| Formula | System | Theory | In-O(carboxy) bond length [angstrom] | d(In–N_amine) [angstrom] | Shortest bond distance between indium and an aqua ligand [angstrom] | Largest In–Ow bond distance [angstrom] |
|---|---|---|---|---|---|---|
| aqueous [In(C5H8NO2)(H2O)4]²⁺ | octahedral, singlet, ligand bound by 1 amine N and 1 carboxyl O; ligand, in any protonation state: L-prolinate | B3LYP-D4/C-PCM with no outer waters | 2.132 | 2.229 | 2.211 | 2.243 |